Computed values

diamond cubic Si, silicon self-interstitial (Siᵢ), charge -1, spin 1/2, about C2v symmetry, nucleus: Si with 4 Si at 2.34 to 2.35 Å, 3.98 Å from the atom with the most spin, mean of 4 alike
functional: HSE06
remark: probably depends on the cell's size; sensitive to the k-mesh; the isotropic part lacks core polarization
smallest-magnitude principal value of the ²⁹Si hyperfine tensor: -37.8 MHz
²⁹Si principal hyperfine coupling constant (intermediate in magnitude): -38.0 MHz
²⁹Si principal hyperfine coupling constant of largest magnitude: -39.3 MHz

zinc-blende SiGe, substitutional carbon impurity at the silicon site next to a silicon-site vacancy (C_Si–V_Si), an ordered alloy, charge +1, spin 1/2, about Cs symmetry, nucleus: Si with 4 Ge at 2.40 to 2.42 Å, 6.33 Å from the atom with the most spin
functional: HSE06
remark: sensitive to the k-mesh; the isotropic part lacks core polarization
smallest-magnitude principal value of the ²⁹Si hyperfine tensor: -0.34 MHz
²⁹Si principal hyperfine coupling constant (intermediate in magnitude): -1.75 MHz
²⁹Si principal hyperfine coupling constant of largest magnitude: -13.3 MHz